Computed values

Task: estimate the rev-vdW-DF2 on r²SCAN+rVV10 geometries result for the reaction Si-C + CH3OH → Si-OCH3 + H-C of one molecule with one Si-C bond in amorphous hydrogenated silicon carbonitride (a-SiCN:H) containing 39 at.% hydrogen (Si$_{36}$N$_{22}$C$_{28}$H$_{54}$ model) (lowest obtained in a survey of bonds of the same type) (remark: barely checked against measurements; the glass is a bond-switching model; probably about 0.2 eV too low, to judge by coupled cluster on molecules).
Answer: transition-state energy (relative to the free gas and the empty glass) 0.42 eV

Task: estimate the r²SCAN+rVV10 result for the reaction MoOF4 → MoOF3* + F* at a full inhibitor layer of (dimethylamino)trimethylsilane (bound by SiMe3(NMe2) + H* → SiC3H9* + C2H7N; 2.7 per nm²) on amorphous Al2O3 with 7.2 OH per nm² (1.11 nm² cell) (remark: not checked against measurements; from a constrained structure, not a true saddle; one patch of a glass that a learned potential made; the slab has a lower form).
Answer: transition-state energy (relative to the separated reactants) 0.30 eV, activation barrier (from the adsorbed state) 1.11 eV and shift of the transition-state energy by the inhibitor (inhibited less uninhibited surface, each at its best site) 0.99 eV

Q: What does r²SCAN+rVV10 give for the reaction WF6 → WF5* + F* at a full inhibitor layer of bis(dimethylamino)dimethylsilane (bound by SiMe2(NMe2)2 → SiC4H12N* + C2H6N*; 1.1 per nm²), less one molecule per cell, on bare TiN(100) (1.78 nm² cell) (remark: not checked against measurements; its electronic state is in doubt)?
A: The transition-state energy (relative to the separated reactants) is -3.41 eV, the activation barrier (from the adsorbed state) is 0.58 eV, the shift of the transition-state energy by the inhibitor (inhibited less uninhibited surface, each at its best site) is -0.29 eV and the reaction energy (from the separated reactants to the adsorbed products) is -5.09 eV.

Task: estimate the HSE06-D3(BJ)//r²SCAN+rVV10 result for the reaction O-[C4H12NSi]* + HfCl4 → O-HfCl3* + [C4H12NSi]Cl at a full inhibitor layer of bis(dimethylamino)dimethylsilane (bound by SiMe2(NMe2)2 + H* → SiC4H12N* + C2H7N; 2.1 per nm²) on amorphous SiO$_2$ with 4.1 OH/nm² (in-plane cell area 1.45 nm²) (remark: not checked against measurements; from a constrained structure, not a true saddle; one patch of a glass that a learned potential made; the slab has a lower form).
Answer: transition-state energy (relative to the separated reactants) 0.35 eV and activation barrier (from the adsorbed state) 1.41 eV

Q: What does optB88-vdW//r²SCAN+rVV10 give for the reaction HfCl4 → HfCl3* + Cl* at a full inhibitor layer of pivalic acid (bound by tBuCOOH → C5H9O2* + ½ H2; 3.4 per nm²) on bare Cu(111) surface (in-plane cell area 1.48 nm²) (remark: not checked against measurements; the inhibitors move aside, over an unknown barrier; the top may be a constrained point on the way into the layer)?
A: The transition-state energy (relative to the separated reactants) is 0.77 eV and the shift of the transition-state energy by the inhibitor (inhibited less uninhibited surface, each at its best site) is 1.47 eV.

Task: estimate the optB88-vdW//r²SCAN+rVV10 result for the reaction Mo(PhEt)2 → C16H19Mo* + H* (by C-H scission; Mo(PhEt)2 = bis(ethylbenzene)molybdenum) on bare Ru(0001) surface (in-plane cell area 1.01 nm²) (remark: r2SCAN+rVV10 missed its lab check on barriers; a structure isn't fully relaxed; crowded by its periodic images).
Answer: transition-state energy (relative to the separated reactants) -2.48 eV

Task: estimate the r²SCAN+rVV10 result for the reaction Si2Cl6 → Si(SiCl3)Cl2* + Cl* at a full inhibitor layer of (dimethylamino)trimethylsilane (bound by SiMe3(NMe2) → SiC5H14N* + ½ H2; 2.0 per nm²) on bare W(110) surface (in-plane cell area 1.48 nm²) (remark: not checked against measurements; from a constrained structure, not a true saddle; the inhibitors move aside, over an unknown barrier; the top may be a constrained point on the way into the layer).
Answer: transition-state energy (relative to the separated reactants) 0.44 eV and shift of the transition-state energy by the inhibitor (inhibited less uninhibited surface, each at its best site) 1.18 eV

Q: What does HSE06-D3(BJ)//r²SCAN+rVV10 give for the reaction O-H* + ZrCl4 → O-ZrCl3* + HCl (first ligand exchange) on hydroxylated monoclinic HfO$_2$(-111) with 2.3 terminal and 2.3 bridging OH/nm² (in-plane supercell area 1.31 nm²) (remark: r2SCAN+rVV10 missed its lab check on barriers; a lower path may exist)?
A: The transition-state energy (relative to the separated reactants) is -2.11 eV and the reverse barrier (from an intermediate) is 1.07 eV.

Task: estimate the optB88-vdW//r²SCAN+rVV10 result for the reaction O-H* + HfCl4 → O-HfCl3* + HCl at a full inhibitor layer of butanethiol (bound by BuSH + OH* → C4H9S* + H2O; 2.7 per nm²) on amorphous TiO$_2$ with 4.1 OH/nm² (in-plane cell area 1.46 nm²) (remark: not checked against measurements; an unconfirmed saddle; one patch of a glass that a learned potential made).
Answer: transition-state energy (relative to the separated reactants) -0.99 eV, activation barrier (from the adsorbed state) 0.90 eV and shift of the transition-state energy by the inhibitor (inhibited less uninhibited surface, each at its best site) 0.39 eV

Q: What does HSE06-D3(BJ)//r²SCAN+rVV10 give for the reaction O-H* + MoO2Cl2 → O-MoOCl2(OH)* at a full inhibitor layer of ethanol (bound by EtOH + OH* → C2H5O* + H2O; 4.7 per nm²), less one molecule per cell, on amorphous Ta$_2$O$_5$ with 4.7 OH/nm² (in-plane cell area 1.27 nm²) (remark: not checked against measurements; one patch of a glass that a learned potential made; the slab has a lower form)?
A: The transition-state energy (relative to the separated reactants) is -0.49 eV, the activation barrier (from the adsorbed state) is 0.51 eV, the shift of the transition-state energy by the inhibitor (inhibited less uninhibited surface, each at its best site) is 1.25 eV and the reaction energy (from the separated reactants to the adsorbed products) is -0.68 eV.

Q: What does r²SCAN+rVV10 give for the reaction Si-O + NH3 → Si-NH2 + H-O of one molecule with one Si-O bond in borophosphosilicate glass with three B and two P to 14 Si (modelled as Si28B6P4O75) (mean over 3 typical bonds) (remark: barely checked against measurements; the glass is a bond-switching model; probably about 0.2 eV too low, to judge by coupled cluster on molecules; at some sites a higher saddle may lie on the way)?
A: The transition-state energy (relative to the free gas and the empty glass) is 1.69 eV.

Q: What does ωB97M-V//r²SCAN+rVV10 give for the reaction O-[C4H12NSi]* + Zr(NMe2)4 → O-Zr(NMe2)3* + [C4H12NSi]NMe2* (Zr(NMe2)4 = tetrakis(dimethylamido)zirconium) at a full inhibitor layer of bis(dimethylamino)dimethylsilane (bound by SiMe2(NMe2)2 + H* → SiC4H12N* + C2H7N; 2.3 per nm²) on hydroxylated m-ZrO$_2$(-111), bridging OH coverage 4.5 nm⁻² (in-plane cell area 1.33 nm²) (remark: not checked against measurements; from a constrained structure, not a true saddle; the reference layer relaxed to a lower form)?
A: The transition-state energy (relative to the separated reactants) is 2.93 eV and the activation barrier (from the adsorbed state) is 3.63 eV.